Calculated properties

With DD-PBE0 on HSE06 geometries, we obtain for a N dopant on an O site neighboring interstitial F in baddeleyite-type hafnium(IV) oxide (charge state -1, total spin 1/2, O site with CN = 3 (avg. O–Hf 2.08 Å), point group ≈ C1) (remark: this charge is never the stable one) a sum of F atomic spin populations of 0.08 electrons, a sum of Hf atomic spin populations of 0.01 electrons, a sum of N atomic spin populations of 0.79 electrons and a sum of O atomic spin populations of 0.12 electrons.